Simulation summary

Task: estimate the HSE06 hybrid DFT result for La on Zr's site next to interstitial H in HfZrO4 [Pc] (polar orthorhombic phase, Hf and Zr in alternate (001) planes, charge -1, spin 1/2, about C1 symmetry, nucleus: Zr with 7 O at 2.08 to 2.21 Å, 3.29 Å from the atom with the most spin) (remark: hardly checked against measurements for such a metal; this charge is never the stable one; the orbital term is left out, and may be large; the isotropic part lacks core polarization).
Answer: ⁹¹Zr anisotropic hyperfine coupling constant b (A∥ = a + 2b) -3.84 MHz

Q: What does ωB97M-V/SMD//B3LYP-D4 give for the solvated intermediate in oxidation of the Si-Si bond of cluster Si(OH)3-SiH2F (Si model) by HO2⁻ in aqueous solution (3 further explicit waters, etchant at 1 mol/L, multistep oxidation; at this point: with the bond whole)?
A: The Si-Si Wiberg bond order (bond to the leaving group) is 0.86, the net atomic charge of the silicon centre from intrinsic atomic orbitals is 1.47 e and the charge of the departing Si atom in the intrinsic atomic orbital basis is 0.81 e.

Q: What does HSE06 hybrid DFT give for the Al–O complex (Al_Y–O_i) in cubic Y2O3 [#206] (in its lowest form at each charge) (remark: not checked against measurements)?
A: The formation enthalpy change ΔHf of the defect (q = -2, EF = E_VBM) at -1.5% hydrostatic volumetric strain is 93 meV, the formation enthalpy change ΔHf of the defect (q = -2, EF = E_VBM) at +1.5% hydrostatic volumetric strain is -98 meV, the strain-induced change in formation energy of the defect in charge state -2 with the Fermi level at the valence band maximum, most favourable orientation, (001) biaxial strain of -2% is 28 meV, the strain-induced change in formation energy of the defect in charge state -2 with the Fermi level at the valence band maximum, most favourable orientation, (001) biaxial strain of +2% is -282 meV, the ΔE_form (-1% strain, uniaxial stress ∥ [110], q = -2, EF at VBM, most stable orientation) is -56 meV and the ΔE_form (+1% strain, uniaxial stress ∥ [110], q = -2, EF at VBM, most stable orientation) is -114 meV.

Task: estimate the r2SCAN+rVV10 result for a surface O atom (bonded to H and Si, and to Ga of the adsorbate; donating an H bond to O; 0.1 Å below the adsorbate-free surface's top heavy atom) beside the adsorbed product of the step O-GaCl2* + H → O-GaCl* + HCl (earlier: GaCl3 monomer binds at O-H and loses Cl as HCl) on OH-terminated α-cristobalite SiO2(101) bearing 4.9 single Si–OH groups per square nanometer (coverage 0.61 per nm²) (remark: the product may have lower forms).
Answer: bond distance R(O–H) 0.97 angstrom, bond distance R(O–Si) 1.68 angstrom, d(O–Ga_ads) 2.16 angstrom and H···acceptor distance of the hydrogen bond donated to O 2.29 angstrom

Q: What does ωB97M-V//ωB97X-D3(BJ) give for the Cr(CO)2⁻ + C6H6⁺ ion-pair channel of gas-phase Cr(C6H6)(CO)2 under electron impact (remark: not checked against measurements; a ground state's spin is unsure; spin-contaminated)?
A: The thermochemical onset at 0 K is 10.35 eV.

Q: What does PBEsol on HSE06 geometries give for the Mg–O complex (Mg_Si–O_i) in 4H-SiC (4H polytype, charge +1, spin 1/2, on the quasi-cubic site of Si, about C1 symmetry, nucleus: C with 3 Si at 1.86 to 1.87 Å and 1 Mg at 2.10 Å, with the most spin)?
A: The ¹³C isotropic hyperfine parameter a_iso is 27.0 MHz, the axial component b of the carbon-13 hyperfine tensor (A∥ = a + 2b) is 32.9 MHz and the Voronoi atomic spin population ρ is 0.349 electrons.

Q: What does ωB97M-V/SMD//B3LYP-D4 give for the third transition state in the aqueous cleavage of the Si-O bond of SiF3-OAl(OH)3⁻ (a cluster model of a silicate of Al) by HF with H3O⁺ (3 further explicit waters, etchant at 1 mol/L, its parts already together, associative path; at this point: Si-O forms)?
A: The Wiberg bond order (WBO) of the silicon–oxygen bond to the leaving group is 0.57, the net atomic charge of the silicon centre from intrinsic atomic orbitals is 2.05 e, the charge of the departing O atom in the intrinsic atomic orbital basis is -0.85 e and the Si-O Wiberg bond order (forming bond) is 0.06.

Task: estimate the DD-r2SCAN result for Au on Si's site next to interstitial Mn in diamond cubic Si [Fd-3m] (net spin 4 μB at charge 0 and 5 μB at charge -1) (remark: such values missed their lab check).
Answer: PL FWHM (0 K, electron capture, initial charge 0) 0.09 eV and FWHM at 0 K of the luminescence from hole capture by a centre of charge -1 0.10 eV

Q: What does transition-state theory with Eckart tunneling on r2SCAN-D4//ωB97X-D3(BJ) give for the gas-phase ligand exchange TaHBr4 + SiH4 → TaH2Br3 + SiH3Br (remark: not checked against measurements)?
A: The decadic logarithm of the reaction rate constant in cm³ per molecule per second at 100 °C in the high-pressure limit is -26.0, the decadic logarithm of the reaction rate constant in cm³ per molecule per second at 200 °C in the high-pressure limit is -23.4, the decadic logarithm of the reaction rate constant in cm³ per molecule per second at 300 °C in the high-pressure limit is -21.7 and the decadic logarithm of the reaction rate constant in cm³ per molecule per second at 400 °C in the high-pressure limit is -20.4.

Task: estimate the HSE06 hybrid DFT result for the Lu–Sn complex (Lu_Hf–Sn_Hf) in monoclinic HfO2 (in its lowest form at each charge) (remark: not checked against measurements).
Answer: formation enthalpy change ΔHf of the defect (q = -1, EF = E_VBM) at -1.5% hydrostatic volumetric strain 124 meV, formation enthalpy change ΔHf of the defect (q = -1, EF = E_VBM) at +1.5% hydrostatic volumetric strain -117 meV, strain-induced shift in formation energy under -2% in-plane biaxial strain on (001), q = -1, EF = E_VBM 192 meV, strain-induced shift in formation energy under +2% in-plane biaxial strain on (001), q = -1, EF = E_VBM -168 meV, strain-induced shift in formation energy for charge state q = -1 with EF at the valence band maximum, uniaxial stress along [100], ε = -1% 72 meV and strain-induced shift in formation energy for charge state q = -1 with EF at the valence band maximum, uniaxial stress along [100], ε = +1% -73 meV

Task: estimate the HSE06 hybrid DFT result for the C–C complex (C_Si–C_Si) in beta-Si3N4 (in its lowest form at each charge) (remark: the supercell may bias an open shell's anisotropy; not checked against measurements).
Answer: formation enthalpy change ΔHf of the defect (q = +1, EF = E_VBM) at -1.5% hydrostatic volumetric strain -378 meV, formation enthalpy change ΔHf of the defect (q = +1, EF = E_VBM) at +1.5% hydrostatic volumetric strain 358 meV, strain-induced shift in formation energy under -2% in-plane biaxial strain on (001), q = +1, EF = E_VBM -455 meV, strain-induced shift in formation energy under +2% in-plane biaxial strain on (001), q = +1, EF = E_VBM 305 meV, ΔE_form (-1% strain, uniaxial stress ∥ [100], q = +1, EF at VBM, most stable orientation) -165 meV and ΔE_form (+1% strain, uniaxial stress ∥ [100], q = +1, EF at VBM, most stable orientation) -56 meV

Task: estimate the rev-vdW-DF2 result for atomic F adsorbed on Al/Ru-terminated RuAl(110).
Answer: minimum bond length from adsorbed-species fluorine to surface aluminum 1.96 angstrom

Q: What does harmonic transition-state theory on r2SCAN+rVV10//rev-vdW-DF2 give for the reaction Ni(CH3N(CH3)CH2CHN(CH3)CH3)Cl2* → NiCl2* + CH3N(CH3)CH2CHN(CH3)CH3* on Ni(111) (remark: the same calculation in rev-vdW-DF2 missed its lab check on barriers; the barrier may be far too high, as the path may not begin at the reactant's lowest pose)?
A: The log10 of the forward rate constant in s⁻¹ at 200 °C is 2.5, the log10 of the forward rate constant in s⁻¹ at 300 °C is 4.3, the log10 of the forward rate constant in s⁻¹ at 400 °C is 5.6 and the log10 of the backward rate constant in site⁻¹ s⁻¹ at 300 °C and unit coverages is 5.6.

Task: estimate the r2SCAN+rVV10 result for Mn at the coincidence interface of Mo(110) with two sheets of graphene (one solute atom per 1.12 nm², matched at 16:22 surface cells, rotated by 6.2°, graphene strained by -0.1% and -2.6%) (remark: the same calculation in r2SCAN missed its lab check; an idealized interface, with no sites tried inside the graphene).
Answer: Rice-Wang ΔW_sep per solute, solute retained on the cleaved Mo surface (< 0 embrittling) -0.06 eV and change in work of separation per area for cleavage that leaves the solute on molybdenum -0.01 J m⁻²

Task: estimate the r2SCAN+rVV10//rev-vdW-DF2 result for the dissociation of adsorbed HCOOH into adsorbed CHOH and O on CH2CHCHCH2-precovered Mo(110) (1.8 CH2CHCHCH2 per nm²) (1.12 nm² cell) (remark: not checked against measurements; the layer has a lower arrangement that the search missed).
Answer: reaction energy at infinite separation of the adsorbed species -1.37 eV

Task: estimate the DD-r2SCAN result for the As–Te complex (As_Ga–Te_As) in zinc-blende GaAs [#216] (in its lowest form at each charge).
Answer: lowest principal elastic dipole moment at charge +1 and EF = Ev (positive sign: defect expands the lattice) 6.2 eV, middle of the three eigenvalues of the elastic dipole P, charge state q = +1, Fermi level pinned at the VBM, P > 0 for expansion 6.2 eV and highest principal component of the elastic dipole tensor, P_max (charge state +1, Fermi level at the valence band maximum, positive for expansion of the host) 11.0 eV

Task: estimate the r2SCAN meta-GGA result for a Ga atom (with a share of the trapped electrons; neighbours O at 1.93, 1.93, 2.00 and 2.27 Å; nearest metal Ga at 2.56 Å; 1.59 Å from the defect) at an O vacancy (charge 0; the missing O was bonded to 1 In, 2 Ga and 1 Zn; nearest metals Ga at 1.6 Å, Ga at 1.6 Å, In at 2.2 Å, Zn at 2.4 Å and In at 3.7 Å) in amorphous mixed oxide of indium, gallium and zinc in the atomic proportions 2:1:1 (remark: such values missed their lab check; a learned potential made the glass).
Answer: ⁷¹Ga quadrupole coupling C_Q (eQV_zz/h) 18.6 MHz and quadrupolar asymmetry parameter ηQ 0.62

Task: estimate the r2SCAN meta-GGA result for an O atom (bonded to 3 Ga; 3.69 Å from the defect) at an O vacancy with two H 4.0 and 5.8 Å away (charge +2; as one H on metal and a hydroxyl; the missing O was bonded to 3 Ga; the metals nearest to the vacant site are Ga at 2.1 Å, Ga at 2.2 Å, Ga at 2.6 Å, Ga at 2.8 Å and Ga at 3.0 Å) in amorphous InGaO_x (In/Ga = 1/5) (remark: such values missed their lab check; a learned potential made the glass; includes a lasting rearrangement of the glass).
Answer: C_Q (e²qQ/h) of ¹⁷O 6.08 MHz and quadrupolar asymmetry parameter ηQ 0.48

Q: What does r2SCAN-D4/SMD//B3LYP-D4 with no outer waters give for the aqueous conversion of [Hf(C2O4)2(OH)(H2O)2]⁻ (pentagonal bipyramidal, singlet, ligand bound by 4 carboxyl O) to [Hf(C2O4)2(OH)(H2O)]⁻ (octahedral, singlet, ligand bound by 4 carboxyl O) (balanced by liquid water; ligand, in any protonation state: oxalate) (remark: not checked against measurements)?
A: The ΔG°(25 °C) is 20.8 kJ mol⁻¹.

Q: What does r2SCAN meta-GGA give for Ni on In's site in zinc-blende InP [F-43m] (net spin 3 μB at charge 0 and 2 μB at charge -1) (remark: this method missed its lab check)?
A: The acceptor ionization energy (0/-) is 0.38 eV and the trap depth Ec − Et (0/-) is 0.65 eV.
As measured, InP (F-43m) has a defect level above the valence band of 0.48 eV (for Ni, first acceptor, substitutional, DLTS) and a defect level above the valence band of 0.48 eV (for Ni, first acceptor, isolated substitutional, DLTS).

Q: What does rev-vdW-DF2 give for the reaction Al(CH3)* → Al* + CH3* on Al/Cu-terminated η2-CuAl(001) (axes b < c < a)?
A: The TS Al···C distance (bond cleavage) is 3.16 angstrom, the TS imaginary mode frequency with a frozen slab (absolute value) is 10 1/cm and the ΔZPE‡ (forward) is -0.01 eV.

Q: What does HSE06 ΔSCF on r2SCAN geometries give for an O atom (neighbours In at 2.05 Å (which has 5 O), In at 2.09 Å (5 O), In at 2.19 Å (6 O); 2.8 Å from the defect) at interstitial H (charge -1; as H on metal; nearest metals Ga at 1.6 Å, In at 2.3 Å, In at 2.9 Å, In at 3.5 Å and In at 3.6 Å) in amorphous InGaO_x (In/Ga = 2/1) (remark: not checked against measurements; a learned potential made the glass; usually not the lowest form at this charge; includes a lasting rearrangement of the glass; without the cell's charged background, about 0.2 eV higher per unit of positive charge)?
A: The O 1s BE shift vs. mean O BE of the defect-free film is -0.70 eV.

Task: estimate the r2SCAN meta-GGA result for S trapped at a vacancy of N in WN [Pm-3m] (S next to 4 W and 8 N).
Answer: ħω_min of the three S normal modes (frozen host) 21 meV, S LVM energy (middle of 3 modes, fixed host) 66 meV and highest of the three localised-mode energies of sulfur (frozen host) 66 meV

Q: What does ωB97M-V/SMD//B3LYP-D4 give for the third transition state in the aqueous cleavage of the Hf-O bond of Hf(OH)3-OTi(OH)3 (a cluster model of doped or mixed HfO2) by HCl (3 further explicit waters, etchant at 1 mol/L, its parts already together, a path on which the metal first binds the new group; at this point: Hf-O breaks)?
A: The Wiberg bond order (WBO) of the hafnium–oxygen bond to the leaving group is 0.10 and the charge of the departing O atom in the intrinsic atomic orbital basis is -0.69 e.

Q: What does r2SCAN+rVV10 give for antipolar orthorhombic (Pbca) HfO2 with Mg on 6.25% of the cation sites and W on 6.25% of the cation sites (stress-free, one quasi-random Hf28Mg2W2O64 cell) (remark: not checked against measurements)?
A: The total energy relative to the ferroelectric orthorhombic phase (Pca21) is -13.2 meV per formula unit.

Task: estimate the PBEsol on r2SCAN+rVV10 geometries result for a capacitor stack at 0 V (film: wurtzite Al0.86Sc0.14N (0001), both electrodes: Ti (0001)) (8 cation planes thick, ordered alloy with zigzag chains of the rarer cation, hcp Ti strained to fit the film, single domain) (remark: the same calculation in HSE06 missed its lab check; an interface reacted).
Answer: EC − EF at the interface that the polarisation points away from 0.61 eV, electron injection barrier at the electrode to which the polarization points 1.62 eV, φBp at the interface where P points from the electrode into the film 2.78 eV and hole barrier Φh at the interface with positive bound polarization charge 1.78 eV

Task: estimate the PBE0-D3(BJ)/SMD//B3LYP-D4 result for the aqueous B(OH)F-OSi(OH)3 + H2O reaction with NH3 assistance (B-O cleavage, borosilicate glass cluster model) (3 further explicit waters, etchant at 1 mol/L, associative path) (remark: this method missed its lab check).
Answer: relative Gibbs energy of the pre-reactive complex (25 °C, separated reactants as zero) 9.2 kJ mol⁻¹, ΔG‡(TS1) vs. separated reactants (B–O formation, 25 °C) 19.6 kJ mol⁻¹, ΔG for forming the first intermediate, an adduct, from the separate reactants at 25 °C -2.0 kJ mol⁻¹, Gibbs energy ΔG of the 2nd intermediate (addition complex) relative to the infinitely separated reactants at 25 °C -34.9 kJ mol⁻¹, Gibbs energy ΔG of the B–O bond-breaking transition state TS3 at 25 °C referenced to infinitely separated reactants 21.4 kJ mol⁻¹ and ΔGPC relative to isolated reactants (T = 25 °C) -10.4 kJ mol⁻¹

Q: What does r2SCAN+rVV10//rev-vdW-DF2 give for the reaction CH3OH* → CH3* + OH* on Rh(111) precovered with 3.0 PF3 per nm² (1.01 nm² cell) (remark: the same calculation in rev-vdW-DF2 missed its lab check on clean surfaces' barriers; the slab's lower magnetic state isn't used)?
A: The ETS − EIS, with the adsorbed reactant as initial state is 1.93 eV, the ETS − E(separately adsorbed products) is 2.21 eV, the ETS − E(gas-phase reactant) is 0.98 eV and the TS energy shift, covered minus clean surface, gas-referenced is -0.12 eV.

Q: What does harmonic transition-state theory on rev-vdW-DF2 give for the reaction Ni(dmap)2* → Ni(dmap)* + dmap* on Ni/Si-terminated NiSi(111) precovered with 2.6 N(CH3)2 per nm² (1.54 nm² cell, dmap: 1-dimethylamino-2-propoxide) (remark: this method missed its lab check on clean surfaces' barriers; the layer rearranges into a higher form than its reference, and a lower one may exist; any barrier to entering the layer is left out; may be too fast, as any rise to the separated fragments isn't counted)?
A: The common logarithm of the reaction probability per surface collision from the gas phase at 300 °C, layer blocking not included is 0.0.

Q: What does RPBE//r2SCAN+rVV10 give for the etch step (*Si)2SiCl2 + Cl2(g) → (*Si)SiCl3 + *SiCl (Cl2 breaking the Si-Si back bond; once the site has reacted with 1 Cl2) on (2×1)-reconstructed Si0.5Ge0.5(100) surface with each dimer atom terminated by one chlorine atom (at the Si that starts bonded to Cl at 2.04, Cl at 2.06, Si at 2.33 and Si at 2.33 Å, whose 2.33 Å bond breaks, 1.22 nm² cell) (remark: r2SCAN+rVV10 missed its lab check on barriers; a higher saddle may lie on the way; a lower path may exist; includes the strain of a crowded layer; one random arrangement of the alloy)?
A: The activation barrier relative to the adsorbed reactants is 1.60 eV, the barrier height relative to the separated reactants is 1.69 eV, the reverse barrier height is 2.99 eV and the overall forward barrier (maximum energy rise between any two states in reaction order) is 1.69 eV.

Task: estimate the RPBE result for an isolated Ga atom adsorbed on the bare Ta termination of θ-TaN(0001) (remark: the same calculation in r2SCAN+rVV10 missed its lab check on barriers).
Answer: surface migration energy by the hopping mechanism, easiest direction 0.189 eV

Q: What does r2SCAN+rVV10//rev-vdW-DF2 give for adsorbed OOH on Ru(0001) with preadsorbed PF3 at 2.9 per nm² (1.02 nm² cell) (remark: the same calculation in rev-vdW-DF2 missed its lab check on clean surfaces; an adsorbed state may be short-lived)?
A: The reaction energy of formation from gaseous H2O and gaseous H2 is 2.74 eV.